Re in P6₃/mmc, hexagonal, unsupported nanowire of diameter 0.45 nm with its axis along [21̄1̄0], made, 3 atoms/cell
functional: RPBE on rescaled r²SCAN geometries
remark: functionals differ widely on its moments
maximum atomic magnetic moment: 0.00 μ_B

AlN in P6₃mc, hexagonal, cleavage along the (0001) plane, wurtzite, cleaved between planes 1.90 Å apart, Al-terminated on one face and N-terminated on the other
functional: DFT-r2SCAN
largest local moment μ_max for a cleavage gap opened by 1.9 Å without relaxation: 0.30 μ_B
largest local moment μ_max for a cleavage gap opened by 2.6 Å without relaxation: 0.38 μ_B
largest local moment μ_max for a cleavage gap opened by 3.6 Å without relaxation: 0.40 μ_B

Si₂V in P6₂22, hexagonal, unsupported nanowire of diameter 0.61 nm with its axis along [0001], made, 15 atoms per unit cell, composition V₅Si₁₀
functional: PBEsol on rescaled r²SCAN geometries
remark: partly reconstructed from the ideal cut; functionals differ widely on its moments; its moments gain little, and may vanish with more k-points
maximum atomic magnetic moment: 0.22 μ_B
min. on-site moment μ_min (negative if antiparallel to μ_max): -0.01 μ_B
net total of the atom-resolved magnetic moments (15-atom cell): 0.36 μ_B

MoSi2 in I4/mmm, free-standing 2 nm diameter [110] nanowire, 106 atoms per repeat, as Mo36Si70
functional: PBEsol on rescaled r²SCAN geometries
remark: functionals differ widely on its moments; its moments gain little, and may vanish with more k-points
maximum atomic magnetic moment: 0.00 μ_B

HfSi₂ in Cmcm, orthorhombic, unsupported nanowire of diameter 0.92 nm with its axis along [001], made, 15 atoms per unit cell, composition Hf₅Si₁₀
functional: PBEsol on rescaled r²SCAN geometries
remark: partly reconstructed from the ideal cut
maximum atomic magnetic moment: 0.17 μ_B
min. on-site moment μ_min (negative if antiparallel to μ_max): -0.01 μ_B
net total of the atom-resolved magnetic moments (15-atom cell): 0.28 μ_B

OsSi in Pm3̄m, cubic, isolated 0.21 nm thick (110) slab, 1 monolayer
functional: DFT-r2SCAN
remark: magnetic here, unlike the bulk, perhaps spuriously
maximum atomic magnetic moment: 1.25 μ_B
min. on-site moment μ_min (negative if antiparallel to μ_max): -0.04 μ_B
net total of the atom-resolved magnetic moments (2-atom cell): 1.21 μ_B